VW (space group Fd-3m), on the lattice of TaW
functional: LDA
electronic density of states near the Fermi level (within about 0.2 eV): 1.078 states/eV per atom
average Fermi velocity: 4.432 10⁵ m/s

SrCaAg2Cu2Si4 (space group C222)
functional: LDA (VWN)
remark: doubtful: it includes the strain energy of another functional's geometry
ΔH_mix relative to SrAgCuSi2 (I-4m2) and CaAgCuSi2 (I-4m2): 4.299 meV per atom

Zr2TaNb5S12 (space group P1)
functional: PET-MAD-S 1.6 (machine-learned potential)
cell volume per atom: 21 Å³ per atom

KRhSSe (space group R3m)
functional: LDA
cell volume per atom: 20 Å³ per atom

MgIr3 (space group Imm2)
functional: PET-OMat-S (machine-learned potential)
remark: without LO-TO splitting
top zone-centre optical mode: 339 cm^-1

Cs3TeO4Cl (space group P-43m)
functional: DD-r2SCANH
calculated bandgap: 7.2 eV

Pt5Zn (space group Cmmm)
functional: HSE
wavenumber of the lowest-lying optical phonon at the Brillouin zone centre (negative if imaginary): 92.23 cm^-1

ZrIrSb (space group F-43m)
functional: PET-OMAD-S (machine-learned potential)
cell volume per atom: 21 Å³ per atom

AgSn2Sb (space group R-3m)
functional: WC
calculated bandgap: 0.0 eV

HfOSe (space group P4/nmm)
functional: HSE
calculated direct gap Eg,dir: 1.750 eV

15R-SiC (space group R3m), -0.8% uniaxial strain along [11-20]
functional: Tersoff (force field)
E_strain: 0.938 meV per atom
uniaxial stress σ (positive in tension): -3.621 GPa

PtSi (platinum silicide) (space group C2/m)
functional: r²SCAN
remark: without LO-TO splitting
top zone-centre optical mode: 358 cm^-1

Hf4N4AtBr3 (space group Fmm2)
functional: r2SCAN+D3(BJ)
D_calc: 7.547 g/cm³
average distance from each atom to its closest neighbor: 2.352 angstrom
a: 7.204 angstrom
b-axis lattice constant: 8.193 angstrom
c-axis lattice parameter: 18.19 angstrom
mean bond length at the At site for 2-fold coordination: 3.011 angstrom

PbAl2O4 (space group P6322)
functional: LDA
calculated bandgap: 3.1 eV

TaAgZn2 (space group P4mm), on the lattice of TaCuZn2
functional: GGA-PBEsol
electron-phonon resistivity at 300 K: 8 μΩ-cm

MgY4Ga3 (space group P4/mmm)
functional: MGGAC
electronic density of states near the Fermi level (within about 0.2 eV): 0.446 states/eV per atom

Li6S2Se (space group I4/mmm), +1.5% biaxial strain in the (001) plane
functional: r²SCAN
εs: 8

ZnCdN4F4 (space group C2/m)
functional: HSE06+D3(BJ)
effective mass of electrons: 0.79 m_e

MgZnGa4O8 (space group R3m)
functional: r2SCAN+D3(BJ)-ATM
remark: doubtful
hole effective mass (harmonic mean over directions): 2.151 m_e

MgCdZnS3 (space group R3m)
functional: GGA-PBEsol
bulk modulus K: 64 GPa

Sn2GeSiO8 (space group C2/m)
functional: GGA-PBEsol
cell volume per atom: 10 Å³ per atom

Ca3Ag2Ge (space group P4/mmm)
functional: r2SCAN+SOC
heat of formation: -0.4 eV per atom

Cs2SeF4Cl2 (space group I4/m)
functional: r²SCAN
calculated bandgap: 3.2 eV

CsBrF2 (space group Pnnm), +1% biaxial strain in the (010) plane
functional: GGA-PBEsol
wavenumber of the lowest-lying optical phonon at the Brillouin zone centre (negative if imaginary): 25.84 cm^-1
one-third of the trace of the high-frequency dielectric tensor: 2.363
n_avg (long-wavelength limit, mean over directions): 1.537